Calculated properties

With r²SCAN, we obtain for AgTl$_5$O$_2$S (space group No. 123) a density of states within about 0.4 eV of the Fermi level of 0.142 states/eV per atom.
Calculations on an In dopant on a Ga site in GaAu$_2$Mg (space group No. 194) (1 in 8) with GGA-PBEsol yield a density of states within about 0.4 eV of the Fermi level of 0.218 states/eV per atom.
With OFR2, we obtain for RhIr$_{13}$Ti$_2$ (space group No. 8) (close pair) a density of states within about 0.4 eV of the Fermi level of 0.763 states/eV per atom.
Calculations on a Na dopant on a Rh site in B2 InRh (1 in 16) with GAM yield a density of states within about 0.4 eV of the Fermi level of 0.494 states/eV per atom.
With r2SCAN-L, we obtain for SnInSb (space group No. 186) a density of states within about 0.4 eV of the Fermi level of 0.398 states/eV per atom.
Calculations on Au substituting for Ru (next to 6 Ru and 8 Zr) in Zr2Ru3In (space group P4/mmm) (1 in 12) with mTASK yield a density of states within about 0.4 eV of the Fermi level of 0.282 states/eV per atom.
With r2SCAN+rVV10, we obtain for VB$_3$ (space group No. 166) a density of states within about 0.4 eV of the Fermi level of 0.196 states/eV per atom.
Calculations on AlNi$_4$Ge (space group No. 26) with r2SCAN+SOC yield a density of states within about 0.4 eV of the Fermi level of 0.511 states/eV per atom.
Calculations on Zn substituting for Sn in Pd9Sn2Bi (space group P4/mmm) (1 in 4) with HSE (remark: doubtful: the average over energy may be far from the value at the Fermi level itself, and can even change the other way) yield a density of states within about 0.4 eV of the Fermi level of 0.238 states/eV per atom.
With HSE, we obtain for a neutral Pt-on-Cu antisite (site 1 of 3) in Sc6PtCu5 (space group Cmmm) (36-atom cell) a density of states within about 0.4 eV of the Fermi level of 0.501 states/eV per atom.
With GGA-PBEsol, we obtain for a neutral Ir-site vacancy (next to 12 Ir) in Ir$_7$Ru (space group No. 225) (32-atom cell) a density of states within about 0.4 eV of the Fermi level of 0.962 states/eV per atom.
Calculations on TiNbMo2 (space group P4/mmm) with r2SCAN+rVV10 yield a density of states within about 0.4 eV of the Fermi level of 1.135 states/eV per atom.
With MVS, we obtain for RhMo$_3$ (space group No. 223) a density of states within about 0.4 eV of the Fermi level of 1.161 states/eV per atom.
With r2SCAN+D3(BJ), we obtain for Hf substituting for Zr in 1T-ZrTe2 (space group P-3m1) (1 in 9) a density of states within about 0.4 eV of the Fermi level of 0.243 states/eV per atom.
With optPBE-vdW, we obtain for a Tl dopant on an In site (site 2 of 2) in In$_3$RhMg$_{12}$ (space group No. 123) (1 in 6) a density of states within about 0.4 eV of the Fermi level of 0.439 states/eV per atom.
With AM05, we obtain for In$_2$Pd$_3$S$_2$ (space group No. 166) a density of states within about 0.4 eV of the Fermi level of 0.441 states/eV per atom.
Calculations on a Zr dopant on a vanadium site (site 2 of 2) in InV$_4$C$_2$Sb (space group No. 187) (1 in 16) with optB88-vdW yield a density of states within about 0.4 eV of the Fermi level of 0.760 states/eV per atom.
With r²SCAN, we obtain for a Pb dopant on an Ir site in IrLaSiN (space group No. 129) (1 in 8) a density of states within about 0.4 eV of the Fermi level of 0.323 states/eV per atom.
With HSE, we obtain for a neutral P-on-Ge antisite in Rh$_2$CaGeP (space group No. 107) (25-atom cell) a density of states within about 0.4 eV of the Fermi level of 0.364 states/eV per atom.
With r²SCAN, we obtain for a Bi dopant on a Ti site in ZnTi$_2$N (space group No. 194) (6.25% Bi) a density of states within about 0.4 eV of the Fermi level of 0.448 states/eV per atom.
Calculations on YZrCo2 (space group P4/mmm) with WC yield a density of states within about 0.4 eV of the Fermi level of 0.747 states/eV per atom, a spin polarisation near the Fermi level of 3.36 % and a largest spin moment on one atom of 0.855 μB.
Calculations on a Hf dopant on a Ta site (next to 8 Ta) in MoTa$_7$ (space group No. 65) (14.3% Hf) with AM05 yield a density of states within about 0.4 eV of the Fermi level of 1.217 states/eV per atom.
Calculations on Ga$_2$CuBa (space group No. 63) with r²SCAN yield a density of states within about 0.4 eV of the Fermi level of 0.408 states/eV per atom, a shear modulus (Hill average) of 27.14 GPa, a Young's modulus (Hill average) of 69.40 GPa, a Poisson's ratio (Hill average) of 0.279, a longitudinal speed of sound in a polycrystal of 3.781 km/s and a transverse speed of sound in a polycrystal of 2.094 km/s.
With BEEF-vdW, we obtain for a neutral S vacancy in NbW3S2Se6 (space group Imm2) (24-atom cell) a density of states within about 0.4 eV of the Fermi level of 0.224 states/eV per atom.
Calculations on a Bi dopant on a P site in Rh$_3$P$_2$ (space group No. 21) (1 in 12) with HSE yield a density of states within about 0.4 eV of the Fermi level of 0.270 states/eV per atom.
Calculations on a neutral W-on-Se antisite (site 1 of 4) in W$_3$TaSe$_8$ (space group No. 44) (24-atom cell) with r2SCAN+D3(BJ) yield a density of states within about 0.4 eV of the Fermi level of 0.091 states/eV per atom.
With vdW-DF-C09, we obtain for Pt$_6$Pd$_2$Rh (space group No. 71) a density of states within about 0.4 eV of the Fermi level of 1.643 states/eV per atom.
Calculations on Ge$_3$Si$_2$C (space group No. 156) with vdW-DF3-opt2 yield a density of states within about 0.4 eV of the Fermi level of 0.117 states/eV per atom.
With GGA-PBEsol, we obtain for MoWTa$_2$N$_4$ (space group No. 156) a density of states within about 0.4 eV of the Fermi level of 0.293 states/eV per atom.
With vdW-DF-C09, we obtain for a Ta dopant on a Nb site in Al$_{11}$NbTi$_4$ (space group No. 99) (1 in 4) a density of states within about 0.4 eV of the Fermi level of 0.433 states/eV per atom.
Calculations on Sn substituting for Mg (site 1 of 2) in Mg3WPt12 (space group P4/mmm) (1 in 6) with N12 yield a density of states within about 0.4 eV of the Fermi level of 0.656 states/eV per atom.
Calculations on Si substituting for Al in Ni2CuAl (space group R-3m) (25% Si) with r²SCAN yield a density of states within about 0.4 eV of the Fermi level of 0.788 states/eV per atom and a largest spin moment on one atom of 0.656 μB.